Q: What does DFT-r2SCAN give for Ti replacing Cu at the coincidence-site interface joining the Al-terminated (001) face of θ-CuAl2 to the (001) face of TiN (one impurity atom per 0.72 nm², near-coincidence match of 1:4 surface cells, in-plane rotation 0°, misfit accommodated by straining TiN 0.3% and 0.3%) (remark: not checked against measurements; an idealized interface, with no sites tried inside the TiN; may depend strongly on the coverage)?
A: The free-surface segregation energy from a substitutional site in bulk CuAl2 (negative if bound) (solute on the TiN fracture surface) is 2.15 eV.